We ran PBEsol on HSE06 geometries on a hafnium-on-aluminum substitution neighboring a gallium-on-aluminum substitution in alpha-Al2O3 (space group R-3c, No. 167) (charge 0, spin 1/2, about C3 symmetry) (remark: this charge is never the stable one) and found that its N↑ − N↓ summed over all Al atoms is 0.03 electrons, its N↑ − N↓ summed over all Ga atoms is 0.31 electrons, its N↑ − N↓ summed over all Hf atoms is 0.20 electrons and its N↑ − N↓ summed over all O atoms is 0.47 electrons.
When a zinc-on-aluminum substitution neighboring a hafnium-on-aluminum substitution in wurtzite AlN (space group P63mc, No. 186) (charge -1, spin 1/2, about Cs symmetry) is calculated with r²SCAN on HSE06 geometries, the N↑ − N↓ summed over all Al atoms is 0.35 electrons, the N↑ − N↓ summed over all Hf atoms is 0.31 electrons, the N↑ − N↓ summed over all N atoms is 0.33 electrons and the N↑ − N↓ summed over all Zn atoms is 0.00 electrons.